Q: What does DFT-r2SCAN give for Si7C7H9 in Cm?
A: The heat of formation is -0.2 eV atom⁻¹.

Q: What does DFT-r2SCAN give for CaMgHf2O6 in P42/nmc?
A: The heat of formation is -3.5 eV atom⁻¹.

Task: estimate the r²SCAN+rVV10 result for BiTa2S4 in R32.
Answer: heat of formation -1.0 eV atom⁻¹

Q: What does r²SCAN+U+rVV10 give for Ca2CuO2I2 in P4/mcc?
A: The heat of formation is -2.0 eV atom⁻¹.

Task: estimate the DFT-r2SCAN result for Mg2VB5 in Cmcm.
Answer: heat of formation -0.3 eV atom⁻¹

Q: What does r²SCAN0 give for Ba24AuZr5O36 in P1?
A: The heat of formation is -2.9 eV atom⁻¹.

Task: estimate the r²SCAN+rVV10 result for CsBa7Bi3Se3 in R3.
Answer: heat of formation -1.6 eV atom⁻¹

Q: What does r²SCAN+rVV10 give for ordered In0.875Al0.125S in Pm?
A: The heat of formation is -0.7 eV atom⁻¹.

Q: What does r²SCAN+rVV10 give for NdBCTe in Cmce?
A: The heat of formation is -0.9 eV atom⁻¹.

Task: estimate the DFT-PBEsol result for BaOsO3 in Pm-3m.
Answer: heat of formation -1.8 eV atom⁻¹

Q: What does DFT-r2SCAN give for Li2NbNi9Cu2Sb4 in I4/mmm?
A: The heat of formation is -0.2 eV atom⁻¹.

Q: What does DFT-r2SCAN give for Ta29AsN50 in Cm?
A: The heat of formation is -1.2 eV atom⁻¹.